Simulation summary

An O atom (bonded to 1 In and 2 Ga; 2.47 Å from the defect) at an O vacancy (charge +2; the missing O was bonded to 1 In and 2 Ga; nearest metals Ga at 1.7 Å, Ga at 1.8 Å, In at 2.1 Å, Ga at 3.0 Å and Ga at 3.2 Å) in amorphous In-Ga-O with In:Ga = 1:1 was studied in r2SCAN meta-GGA (remark: such values missed their lab check; a learned potential made the glass), where its ¹⁷O quadrupole coupling constant (C_Q) equals 5.09 MHz and its quadrupolar asymmetry equals 0.41.
The 12 Ga atoms in amorphous In-Ga-Zn-O (In:Ga:Zn = 3:1:2) (defect-free quenched configuration #2) was studied in HSE06 on r²SCAN geometries (remark: such values missed their lab check; a learned potential made the glass), where its average magnitude of the ⁷¹Ga quadrupole coupling constant C_Q over all Ga atoms equals 18.1 MHz, its mean abs(C_Q) of ⁷¹Ga (6 sites, Ga–O CN = 4) equals 19.2 MHz and its mean abs(C_Q) of ⁷¹Ga (5 sites, Ga–O CN = 5) equals 16.5 MHz.
Within ωB97M-V/SMD//B3LYP-D4, the aqueous cleavage of the Si-O bond of Si(OH)2-O in the ring Si(OH)2O(Si(OH)2O) (a cluster model of strained SiO2) by water (associative mechanism, in pure water, 3 extra water molecules treated explicitly) (remark: this method missed its lab check; the change with temperature is unreliable) is found to have an overall free-energy barrier ΔG‡ (80 °C, largest climb from the reactants or any earlier minimum) of 22.3 kJ/mol, a log₁₀(k_TST/s⁻¹) per bond (pure H₂O, 80 °C) of 9.6, an overall free-energy barrier ΔG‡ (160 °C, largest climb from the reactants or any earlier minimum) of 36.5 kJ/mol and a log₁₀(k_TST/s⁻¹) per bond (pure H₂O, 160 °C) of 8.6.
the dissociative (e,2e) ionization of gas-phase SiH(SiH3)2 to SiH3⁺ and neutral SiH3SiH was studied in r²SCAN-D4//ωB97X-D3(BJ) (remark: not checked against measurements), where its thermodynamic threshold (T = 0 K) equals 11.10 eV.
Within ωB97X-D3(BJ), the reactant adduct in the vapor-phase ligand-exchange step MoCl4 + Si2H6 → MoHCl3 + SiH3SiH2Cl (spin triplet) is found to have a Si–Cl distance (bond formed in the reaction) of 3.27 angstrom and a Si-Cl Mayer bond order (bond formed by the reaction) of 0.03.
Within BEEF-vdW on rescaled rev-vdW-DF2 geometries, outward H diffusion at W(110) (1.8 × 10¹⁴ H atoms/cm², migration from the most favorable site 2.15–4.3 Å deep to the most favorable one no deeper than 2.15 Å) is found to have an effective barrier for the overall process, ZPE not included of 0.42 eV.
gaseous MoCp(NO) (name: (cyclopentadienyl)(nitrosyl)molybdenum) was studied in binary-encounter-Bethe (BEB) theory on Hartree-Fock orbitals with an ωB97M-V threshold (remark: not checked against measurements; its ionization threshold is unsure; Hartree-Fock's electronic state may differ from DFT's; a ground state's spin is unsure; spin-contaminated), where its σ_max (total electron-impact ionization) equals 18.1 Å² and its incident electron energy at maximum ionization cross section equals 78 eV.
A Ga atom (bonded to 4 O; 3.18 Å from the defect) at interstitial H (charge +1; as a hydroxyl; nearest metals Ga at 2.2 Å, Zn at 2.4 Å, Zn at 2.5 Å, Zn at 2.6 Å and Ga at 2.7 Å) in amorphous Ga-Zn-O with Ga:Zn = 1:1 was studied in HSE06 on r²SCAN geometries (remark: such values missed their lab check; a learned potential made the glass), where its quadrupole interaction constant C_Q of the ⁷¹Ga nucleus equals -16.4 MHz.